Within DFT-HSE06, BaMgAlSn2 (#119) (+0.75% shear deformation between [001] and [100]) is found to have a density of states within about 0.2 eV of the Fermi level of 0.387 states/eV per atom, an energy relative to the unstrained cell of 0.095 meV/atom and a shear stress of 0.142 GPa.

Within DFT (LDA), CaGeN (#129) (+3% axial strain in the [001] direction) is found to have a theoretical band gap of 0.00 eV.

Within PET-OMAD-S (machine-learned potential), ZrAlC2 (#123) is found to have a volume of 11.5 Å³/atom.

CaPtZnAl2 (#107) was studied in DFT-HSE06, where its elastic constant C33 equals 120.6 GPa, its elastic constant C44 equals 35.96 GPa, its Poisson's ratio (Hill average) equals 0.333, its longitudinal speed of sound in a polycrystal equals 4.315 km/s, its transverse speed of sound in a polycrystal equals 2.158 km/s and its elastic Debye temperature equals 268.0 K.